crystal; symmetry; theory; remark; result
BaIrO4; P-1, triclinic; DFT-r2SCAN; the magnetic order is undecided; "maximum atomic magnetic moment μ_max 0.32 μB; magnetisation μ0M 0.00 T; E(lowest non-FM order) − E(FM) -1 meV per magnetic atom"
Sr3Ga3Ge2TaO14; P321, trigonal; DD-RSH-CAM with spin-orbit coupling; -; calculated DD-RSH-CAM minimum direct gap minus fundamental gap 0.08 eV
8H-carborundum; -; r²SCAN+rVV10; -; calculated Kane energy EP of the lowest direct interband transition 0.00 eV
Nd4CS2; Cmmm, orthorhombic; r²SCAN+rVV10; "4f moments left out; the magnetic order is undecided"; "maximum atomic magnetic moment μ_max 0.03 μB; magnetisation μ0M 0.04 T; magnitude of the spin polarisation of the Fermi-level density of states 1 %"
Sr3CaO4; Cmmm, orthorhombic; DFT-r2SCAN; -; "ρ 4.67 g cm⁻³; energy above the lowest-energy combination of other phases 27 meV atom⁻¹; crystal binding energy relative to isolated atoms 5.36 eV atom⁻¹"
Sc4RuAl3; Im-3m, cubic; anisotropic Eliashberg theory in PBEsol; -; anisotropic Eliashberg Tc 12.5 K
MgZn2Se3; Cc, monoclinic; r²SCAN+rVV10; -; bulk elastic modulus 61 GPa
TbSBr; P21/c, monoclinic; r²SCAN+rVV10; 4f moments left out; magnetization M 0.00 μB/atom
Ta2Co; I4/mcm, tetragonal; DFT-r2SCAN; -; "shear modulus G 83 GPa; modulus of elasticity in tension 222 GPa"
NaSc2S3; P-3m1, trigonal; DFT-r2SCAN; -; "energy width ΔE of the transparent range above the lowest plasmon resonance 0.00 eV; hyperbolic bandwidth 0.78 eV; chroma 23; perceptual lightness L* 39; color coordinate a* 5; b* value -23"
ZrFe6Ge6 (10-11) surface; P6/mmm, hexagonal; DFT-r2SCAN; -; electron work function 4.60 eV
bismuth(III) selenite (Bi2(SeO3)3); P21/c, monoclinic; DFT-r2SCAN; -; r2SCAN electronic dielectric constant 4.35